LDA run on rhombohedral Sb2Te3, neutral Sb vacancy (VSb), 35 atoms per supercell (remark: doubtful) finished: net spin moment of the cell = 0.000 μB, largest spin moment on one atom = 0.000 μB
r2SCAN+rVV10 run on In3GaTe2Se2 in P3m1, Bi substituting for Te (site 1 of 2), 1 in 8 (remark: doubtful: the moment doesn't fit the electron count, so bands are partly filled on this k-mesh) finished: net spin moment of the cell = 0.556 μB, largest spin moment on one atom = 0.235 μB
PBE+U run on Hf3Ti3N4O6 in Amm2, Cl substituting for O (next to 4 Ti), 16.7% Cl finished: net spin moment of the cell = 1 μB, largest spin moment on one atom = 0.965 μB
PBEsol run on B1 ZnO, Au atom occupying a Zn lattice site (AuZn), 1-in-16 replacement finished: net spin moment of the cell = 0.968 μB, largest spin moment on one atom = 0.439 μB
LDA run on SnGe3Si2N8 in Pm, Al atom occupying a Ge lattice site (AlGe) (site 1 of 3), 16.7% Al doping (remark: doubtful) finished: net spin moment of the cell = 0.249 μB, largest spin moment on one atom = 0.042 μB
PBE run on corundum-type In2O3 in R-3c, Mo substituting for In, 1 in 12 (remark: doubtful: the moment doesn't fit the electron count, so bands are partly filled on this k-mesh) finished: net spin moment of the cell = 2.454 μB, largest spin moment on one atom = 1.992 μB
PBE run on Li2NbBiO6 in R3, Sn atom occupying a Bi lattice site (SnBi), 1-in-4 replacement (remark: doubtful) finished: net spin moment of the cell = 0.966 μB
PBEsol+D3 run on NaBeSb in P63/mmc, Ga atom occupying a Be lattice site (GaBe), -1.6% (0001) epitaxial strain, dopant fraction 1/8 (remark: doubtful) finished: net spin moment of the cell = 0.306 μB, largest spin moment on one atom = 0.030 μB
PBEsol run on ZrS2, neutral S vacancy (VS) in a sheet, 36 atoms per supercell (remark: doubtful) finished: net spin moment of the cell = 0.379 μB, largest spin moment on one atom = 0.029 μB
PBE run on Y2LuScO6 in R3, Cd atom occupying an Y lattice site (CdY) (site 2 of 2), 1-in-8 replacement finished: net spin moment of the cell = 1 μB, largest spin moment on one atom = 0.092 μB
PBE+D3(BJ) run on InAl5N6 in P31m, Zn atom occupying an Al lattice site (ZnAl) (site 1 of 2), 1-in-15 replacement finished: net spin moment of the cell = 0.957 μB, largest spin moment on one atom = 0.310 μB
WC run on AlN, Ge atom occupying an Al lattice site (GeAl) in a sheet, 1-in-16 replacement (remark: doubtful: the k-mesh, or the interpolation on it, may be too coarse) finished: net spin moment of the cell = 0.489 μB, largest spin moment on one atom = 0.032 μB
PBE run on Zn3TeO6 in R3, neutral Te vacancy (VTe), 40 atoms per supercell finished: net spin moment of the cell = 6 μB, largest spin moment on one atom = 0.425 μB
HSE06 run on Ga3AlAs4 in P3m1, neutral As vacancy (VAs) (site 1 of 4), 32 atoms per supercell (remark: doubtful) finished: net spin moment of the cell = 0.500 μB, largest spin moment on one atom = 0.040 μB
LDA run on SnSiO4 in I-4, Ag atom occupying a Si lattice site (AgSi), 1-in-5 replacement finished: net spin moment of the cell = 1 μB, largest spin moment on one atom = 0.184 μB
HSE06 run on HgZnTe2 in P-4m2, Bi substituting for Te, 5% Bi (remark: doubtful) finished: net spin moment of the cell = 1 μB
rev-vdW-DF2 run on CrSiTe3 in R-3, neutral interstitial Cr (Cr_i), 30 atoms per supercell (remark: doubtful: the moment doesn't fit the electron count, so bands are partly filled on this k-mesh) finished: net spin moment of the cell = 21.83 μB, largest spin moment on one atom = 3.546 μB
LDA run on BeO in P42/mnm, neutral Be vacancy, 32-atom cell finished: net spin moment of the cell = 2 μB, largest spin moment on one atom = 0.256 μB
r²SCAN run on WMoS4 in P-6m2, Sb substituting for Mo, under +2.25% of biaxial strain in the (0001) plane, 25% Sb (remark: doubtful) finished: net spin moment of the cell = 0.917 μB
r²SCAN run on MgPbO3 in R3c, Cu substituting for Mg, 1 in 8 finished: net spin moment of the cell = 1.074 μB, largest spin moment on one atom = 0.767 μB
r2SCAN+D3(BJ)-ATM run on lithium niobite (LiNbO2), F atom occupying an O lattice site (FO), 1-in-16 replacement (remark: doubtful) finished: net spin moment of the cell = 0.125 μB, largest spin moment on one atom = 0.018 μB
PBE+D3(BJ) run on Hf2TiS3Se3 in P3m1, As atom occupying a S lattice site (AsS) (site 3 of 3), 16.7% As doping (remark: doubtful) finished: net spin moment of the cell = 0.163 μB, largest spin moment on one atom = 0.054 μB
PBEsol run on TiSnS3Se in P3m1, neutral interstitial Sn (Sn_i), 24 atoms per supercell (remark: doubtful: the moment doesn't fit the electron count, so bands are partly filled on this k-mesh) finished: net spin moment of the cell = 0.676 μB, largest spin moment on one atom = 0.135 μB
r²SCAN run on TiSiC2 in P3m1, B atom occupying a C lattice site (BC) (next to 3 Si and 1 Ti), 6.25% B doping finished: net spin moment of the cell = 0.999 μB, largest spin moment on one atom = 0.323 μB